Calculated properties

formula & symmetry & method & result \\
\hline
orthorhombic Ir$_2$Co$_3$Nb$_3$ & No. 47 & r2SCAN & average partial charge on niobium by Bader partitioning 1.18 e; average partial charge on cobalt by Bader partitioning -0.24 e; average partial charge on iridium by Bader partitioning -1.41 e \\
tetragonal MgRb$_3$Br$_5$ & No. 140 & r²SCAN+rVV10 & average partial charge on rubidium by Bader partitioning 0.85 e; average partial charge on magnesium by Bader partitioning 1.69 e; average partial charge on bromine by Bader partitioning -0.85 e \\
orthorhombic RhCoZr$_2$ & No. 31 & r2SCAN & average partial charge on zirconium by Bader partitioning 1.47 e; average partial charge on cobalt by Bader partitioning -1.17 e; average partial charge on rhodium by Bader partitioning -1.76 e \\
BaAu4Zn2 & I4/mmm & r2SCAN & average partial charge on barium by Bader partitioning 1.32 e; average partial charge on gold by Bader partitioning -0.56 e; average partial charge on zinc by Bader partitioning 0.46 e \\
YMn12C6 & R-3m & r2SCAN & average partial charge on yttrium by Bader partitioning 1.74 e; average partial charge on manganese by Bader partitioning 0.58 e; average partial charge on carbon by Bader partitioning -1.45 e \\
monoclinic TiZnSb$_2$O$_6$ & No. 6 & r2SCAN & average partial charge on zinc by Bader partitioning 1.38 e; average partial charge on titanium by Bader partitioning 2.29 e; average partial charge on antimony by Bader partitioning 1.96 e; average partial charge on oxygen by Bader partitioning -1.26 e \\
Cu3Ag & R-3m & r2SCAN & average partial charge on copper by Bader partitioning 0.02 e; average partial charge on silver by Bader partitioning -0.06 e \\
Rh2Pt3Sn & Fddd & r2SCAN & average partial charge on rhodium by Bader partitioning -0.05 e; average partial charge on platinum by Bader partitioning -0.32 e; average partial charge on tin by Bader partitioning 1.05 e \\
CaCd2 & Imma & r2SCAN & average partial charge on calcium by Bader partitioning 1.38 e; average partial charge on cadmium by Bader partitioning -0.69 e \\
Zr2Co3 & Fdd2 & r2SCAN & average partial charge on zirconium by Bader partitioning 1.42 e; average partial charge on cobalt by Bader partitioning -0.95 e \\
CrF4 & P21/c & r²SCAN+U+rVV10 & average partial charge on chromium by Bader partitioning 2.33 e; average partial charge on fluorine by Bader partitioning -0.58 e \\
LuTiO3Br & C2/m & r2SCAN & average partial charge on lutetium by Bader partitioning 2.18 e; average partial charge on titanium by Bader partitioning 2.34 e; average partial charge on oxygen by Bader partitioning -1.26 e; average partial charge on bromine by Bader partitioning -0.73 e \\
orthorhombic IrNiCsF$_6$ & No. 74 & r²SCAN+U & average partial charge on cesium by Bader partitioning 0.95 e; average partial charge on nickel by Bader partitioning 1.51 e; average partial charge on iridium by Bader partitioning 1.74 e; average partial charge on fluorine by Bader partitioning -0.70 e \\
KGa(SeO3)2 & Pnma & r2SCAN & average partial charge on potassium by Bader partitioning 0.89 e; average partial charge on gallium by Bader partitioning 2.05 e; average partial charge on selenium by Bader partitioning 2.04 e; average partial charge on oxygen by Bader partitioning -1.17 e \\
C6H16Ag2Br4N2 & P21/c & r²SCAN+rVV10 & average partial charge on silver by Bader partitioning 0.45 e; average partial charge on carbon by Bader partitioning 0.17 e; average partial charge on nitrogen by Bader partitioning -1.10 e; average partial charge on hydrogen by Bader partitioning 0.17 e; average partial charge on bromine by Bader partitioning -0.60 e \\
cubic AlV$_6$Ge & No. 200 & r2SCAN & average partial charge on vanadium by Bader partitioning 0.29 e; average partial charge on aluminum by Bader partitioning -0.30 e; average partial charge on germanium by Bader partitioning -1.43 e \\